| compound | space group | case | method | electronic density of states near the Fermi level (within about 0.4 eV) [states/eV per atom] |
|---|---|---|---|---|
| Zr2ScFe2Cu | I4mm | +2.4% biaxial strain in the (110) plane | GAM | 0.840 |